Q: What does LDA give for Ti4C2GeSn (P-6m2)?
A: The density of states within about 0.2 eV of the Fermi level is 0.425 states/eV per atom.

Q: What does PBEsol give for Ru2IrNi (Pmm2)?
A: The density of states within about 0.2 eV of the Fermi level is 1.148 states/eV per atom, the mean Fermi velocity is 3.560 10⁵ m/s, the shear modulus (Hill average) is 185.6 GPa, the Young's modulus (Hill average) is 468.4 GPa, the Drude plasma energy (mean over directions) is 6.300 eV and the resistivity times mean free path, ρλ (mean over directions) is 5.729 10⁻¹⁶ Ω m².

Q: What does rev-vdW-DF2 give for Sc2Ag3 (I4/mmm)?
A: The density of states within about 0.2 eV of the Fermi level is 0.695 states/eV per atom.

Task: estimate the TM result for Ta3Pd (Pm-3n).
Answer: density of states within about 0.2 eV of the Fermi level 1.066 states/eV per atom

Q: What does vdW-DF3-opt1 give for Pt (I4/mmm)?
A: The density of states within about 0.2 eV of the Fermi level is 1.131 states/eV per atom and the mean Fermi velocity is 6.516 10⁵ m/s.

Task: estimate the HSE12s result for Ti4Ru3In (P4/mmm).
Answer: density of states within about 0.2 eV of the Fermi level 0.339 states/eV per atom

Task: estimate the WC result for CuAsSe (P-3m1).
Answer: density of states within about 0.2 eV of the Fermi level 0.306 states/eV per atom

Q: What does LDA give for TiCu2Al (Fm-3m)?
A: The density of states within about 0.2 eV of the Fermi level is 0.403 states/eV per atom and the mean Fermi velocity is 5.168 10⁵ m/s.